Fr2ThI6 (P-3m1), (10-10) surface, 14.5 Å film; HISS; calculated band gap 4.5 eV
NbBaP₂O₈ (C2/m), S at the O position (S_O) (site 2 of 3), 1 of 24 replaced; MACE-MPA-0 (machine-learned potential); substitution energy 2.8 eV
NiPtW (I4mm); MACE-MPA-0 (machine-learned potential); bulk modulus K 243 GPa
In₃Lu₃Te₂Se₄ (P1); r²SCAN (remark: doubtful); CBM effective mass 0.38 m_0
GaIn₅As₅Sb (Cm), neutral Li at an interstitial site (Liᵢ), 36-atom simulation cell; HSE06; calculated widest band gap in the vicinity of the Fermi level 0.347 eV; calculated E_gap (HOMO-LUMO) 0.000 eV
Bi₂RuO₆ (C2/m), S at the Bi position (S_Bi) (8-fold site), 1 of 8 replaced; r²SCAN; substitution energy 1.3 eV
MoTi₄HfN₆ (C2/m), (100) surface plane, t_film = 9.1 Å; HSE06; calculated band gap 0.0 eV
GaInSe₃ (C2/m), Hg at the Ga position (Hg_Ga), 1 of 6 replaced; HSE06+D3(BJ); calculated widest band gap in the vicinity of the Fermi level 1.048 eV; calculated E_gap (HOMO-LUMO) 0.000 eV
Al₂Ga₃PSb₄ (R3m), (112̄0) surface plane, t_film = 8.5 Å; r²SCAN; mean nearest-neighbor separation 2.555 angstrom; vertical distance between the film's topmost and bottommost nuclei 7.213 angstrom; min. internuclear distance 2.318 angstrom
Ba4MgZnBi4 (I222); PBEsol; orientationally averaged effective hole mass (harmonic average) 0.187 m_0; mixing energy relative to Ba₂MgBi₂ and Ba₂ZnBi₂ in the Ibam structure 5.070 meV per atom
SnZrO₄ (C2/c), (110) surface plane, t_film = 9.2 Å; HSE06; IP 7.0 eV
TiPd4Au3 (I4/mmm), neutral H interstitial, 32-atom cell, from the pure elements; r²SCAN; defect formation energy 0.4 eV
VAl₃O₆ (Cm); r²SCAN; density 4.106 g cm⁻³; mean nearest-neighbor separation 1.844 angstrom; lattice constant a 10.73 angstrom; cell length b 2.876 angstrom; c-axis lattice parameter 6.198 angstrom; angle between the a and c axes of the conventional cell 105.6 degrees
InPd₆Sb (P6̄m2), neutral Pd vacancy (V_Pd) (site 1 of 2), 24-atom simulation cell; r²SCAN; mean density of states in a window of roughly ±0.4 eV centred on EF 0.404 states/eV per atom
AgPd₂Sb (Fm3̄m), (110) surface plane, t_film = 11.4 Å; HSE06; mean density of states in a window of roughly ±0.2 eV centred on EF 0.379 states/eV per atom
Cr₂LaP₂ (I4/mmm), (101) surface plane, t_film = 10.7 Å; HSE06 (remark: doubtful: it includes the strain energy of another functional's geometry); surface energy 1.0 J/m2